Computed values

(100) tetragonal CoRhSrAs₂ surface (I4̄m2, #119), slab thickness = 3.9 Å
functional: HSE06
theoretical band gap Eg: 0.0 eV

ScAs, (001) film, about 14 Å thick, with Ti for the outermost Sc
functional: GGA-PBEsol
theoretical band gap Eg: 0.0 eV

AlSiS3 (P-31m)
functional: HSE06+D3
theoretical band gap Eg: 3.3 eV

orthorhombic Ga₅Sb₃Se₃ (Pmm2, #25)
functional: HSE06
theoretical band gap Eg: 0.8 eV

(010) monoclinic AuAsTe surface (Cm, #8), slab thickness = 6.0 Å
functional: HSE03+SOC
theoretical band gap Eg: 0.1 eV

La3Al3Si (Imm2)
functional: HSE06
theoretical band gap Eg: 0.0 eV

Ti2WRh, (110) film, about 9 Å thick, with Hf for the outermost Ti
functional: HSE06
theoretical band gap Eg: 0.0 eV

monoclinic BiScS₂ (C2/c, #15)
functional: HSE06
theoretical band gap Eg: 0.0 eV